Computed values

formula; space group; system; theory; e²qQ/h for ²⁵Mg [MHz]; net unpaired spin inside the atomic Voronoi polyhedron [electrons]
MgO (magnesium oxide); Fm-3m; Ti–vacancy complex (Ti_{Mg}–V_{Mg}), charge -1, spin 1/2, about Cs symmetry, nucleus: Mg with 6 O at 2.09 to 2.12 Å, 3.04 Å from the atom with the most spin, mean of 2 alike; DD-PBE0 on HSE06 geometries; -1.02; 0.001